Task: estimate the G0W0 with the Bethe-Salpeter equation (from r2SCAN) result for CsK2BO3 in No. 59.
Answer: lowest G₀W₀-BSE excitation energy at Q = 0 4.94 eV and computed exciton binding energy included in the optical gap 0.85 eV

Task: estimate the G0W0 with the Bethe-Salpeter equation (from r2SCAN) result for Na3Mg2SbO6 in No. 12.
Answer: lowest G₀W₀-BSE excitation energy at Q = 0 5.70 eV and computed exciton binding energy included in the optical gap 0.84 eV

Q: What does G0W0 with the Bethe-Salpeter equation (from r2SCAN) give for Rb2Sn(CO3)2 in R-3m?
A: The lowest G₀W₀-BSE excitation energy at Q = 0 is 4.52 eV and the computed exciton binding energy included in the optical gap is 0.81 eV.

Task: estimate the G0W0 with the Wannier-Mott model (from r2SCAN) result for ordered GaSe0.5S0.5 in No. 186.
Answer: lowest G₀W₀-BSE excitation energy at Q = 0 2.56 eV

Task: estimate the G0W0 with the Bethe-Salpeter equation (from r2SCAN) result for LuB3O6 in No. 29.
Answer: lowest G₀W₀-BSE excitation energy at Q = 0 7.74 eV and computed exciton binding energy included in the optical gap 1.31 eV

Task: estimate the G0W0 with the Bethe-Salpeter equation (from r2SCAN) result for ZrNCl in No. 198.
Answer: lowest G₀W₀-BSE excitation energy at Q = 0 3.72 eV and computed exciton binding energy included in the optical gap 0.39 eV

Task: estimate the G0W0 with the Bethe-Salpeter equation (from r2SCAN) result for Cs2Li2SiO4 in P-1.
Answer: lowest G₀W₀-BSE excitation energy at Q = 0 6.14 eV and computed exciton binding energy included in the optical gap 0.82 eV

Q: What does G0W0 with the Bethe-Salpeter equation (from r2SCAN) give for Li2MgZrO4 in I-4m2?
A: The lowest G₀W₀-BSE excitation energy at Q = 0 is 5.34 eV and the computed exciton binding energy included in the optical gap is 0.55 eV.